CuCoO(PO4) [C2/c] by r²SCANh -> computed minimum direct energy gap 2.10 eV, D_calc 4.53 g cm⁻³
GdBi2I4Br [P21/m] by r²SCAN+rVV10 -> formation energy -1.0 eV/atom
CoV2O5 [C2/c] by r²SCAN+U -> transport spin polarization for the optimal current direction 0.0 %, maximum altermagnetic splitting ΔE_max 0.00 eV, mean altermagnetic band splitting 0.000 eV, energy by which the lowest altermagnetic ordering is favored over its best non-AM competitor -17.3 meV per magnetic atom
Ba4XeF14 [I4] by DFT-HSE06 -> computed bandgap energy 4.2 eV
CoFe3Sc2O8 [Imm2] by r²SCAN+U -> atomic volume 11 Å3/atom
U2Cu3Al [P63/mmc] by DFT-r2SCAN -> net magnetization 0.0 μB per atom
PdSeS [P21] by vdW-DF3-opt2 -> net magnetization 0.0 μB per atom
LiCo2CrO4 [P2/c] by r²SCAN+U -> formation energy -1.8 eV/atom